First-principles data

formula	case	theory	remark	result
reaction MoHCp2* → MoCp2* + H* on Mo/Si-terminated tetragonal MoSi2(110)	-	rev-vdW-DF2	this method puts whole depositions too far uphill	ΔE_rxn (species adsorbed separately) 0.02 eV
methylated amorphous SiO2 (a model of SiOCH), with 2.8 Si-CH3 and 1.4 OH per nm²	reaction toluidine → C7H8N* + H* (by N-H scission, opening one of the surface's Si-O bonds; toluidine = p-toluidine), 1.45 nm² cell	rev-vdW-DF2//r²SCAN+rVV10	not checked against measurements; one patch of a glass that a learned potential made; the slab may have a lower form	adsorbed-product state energy with respect to the isolated reactants 0.53 eV
surface reaction Al(CH3)3(ads) + TiBr4(ads) → Al(CH3)3Br(ads) + TiBr3(ads) on Al-terminated Al3Ti(110)	-	r²SCAN+rVV10//rev-vdW-DF2	this method puts whole depositions too far uphill; may include the slab's own magnetism; the program warned about an electronic state	ΔE_rxn (species adsorbed separately) 0.60 eV
mono-H-terminated Si(111), one H per top-layer Si	etch step (*Si)SiCl3 + Cl(g) → *Si• + SiCl4(g) (Cl• breaking the last Si-Si back bond; once the site has reacted with 2 HCl), 1.15 nm² cell	r²SCAN+rVV10	not checked against measurements; the path was followed in a higher electronic state; without the halogen atom's spin-orbit coupling	reaction energy with products still adsorbed, relative to the separated reactants -3.09 eV